First-principles data

Nb<sub>6</sub>Co<sub>7</sub> mu phase was studied in r2SCAN (remark: metallic, and in good metals electrons carry most of the heat), where its bulk/shear modulus ratio equals 2.51, its v<sub>l</sub> equals 5.85 km s⁻¹, its shear-wave speed c<sub>s</sub> equals 2.98 km s⁻¹, its average speed of sound equals 3.34 km s⁻¹, its T<sub>Debye</sub> equals 414 K and its minimum lattice thermal conductivity equals 1.1 W/m·K.